ferroelectric t-KNbO3(001) (P4mm) between (001)-oriented rhodium plates with no voltage across them, 16 cation planes thick, ending in NbO2 below and KO above, fcc Rh strained to fit the film, abrupt single-domain model, polarized toward the top interface, at the interface that the polarization points toward; r2SCAN+rVV10 (remark: not checked against measurements); areal density of contacts from the film's O to the electrode's Rh 6.3 per nm²; shortest length of contacts from the film's O to the electrode's Rh 2.21 Å; mean length of contacts from the film's O to the electrode's Rh 2.21 Å; areal density of contacts from the film's K to the electrode's Rh 31.7 per nm²; shortest length of contacts from the film's K to the electrode's Rh 2.71 Å; mean length of contacts from the film's K to the electrode's Rh 3.50 Å